Calculated properties

Cu2Se in P43212 by r2SCAN → lowest zone-centre optic mode frequency (negative when imaginary) 44.45 1/cm
Ru2Co2Ni in P2/m by HSEsol (remark: doubtful: the cell isn't fully relaxed) → electronic density of states near the Fermi level (within about 0.4 eV) 0.471 states/eV per atom, spin polarisation of the electronic states near the Fermi level -4.91 %, maximum local spin moment 2.222 Bohr magnetons, mixing enthalpy with respect to R-3m Ru2Co3 and R-3m Ru2Ni3 -13.93 meV/atom
SnO in Pmn21 by HISS → theoretical minimum direct band gap 3.098 eV; vs experiment: SnO (P4/nmm): smallest direct gap 2.5 eV
InGaCdO4 in R3m by r2SCAN → lowest zone-centre optic mode frequency (negative when imaginary) 65.69 1/cm
B3 BeS, biaxial ε∥ = -1%, (110) plane by r2SCAN → average volume per atom 14.2 Å³ per atom
BaCd2O3 in P-3m1 by MACE-MPA-0 (machine-learned potential) (remark: without LO-TO splitting) → highest phonon wavenumber at q = 0 (without LO–TO splitting) 394 1/cm
InB4NAs4 in R3m by r2SCAN → a-axis lattice constant 3.414 Å, c-axis lattice parameter 42.16 Å, density ρ 5.521 g/cc, mean nearest-neighbour distance 1.974 Å, minimum distance from B to its nearest neighbors 1.541 Å, maximum distance from B to its first-shell neighbors 2.087 Å
Ba4YLu3O10 in C2 by r2SCAN+D3(BJ)-ATM → mixing enthalpy with respect to Ima2 Ba2Lu2O5 and Ima2 Ba2Y2O5 -2.239 meV/atom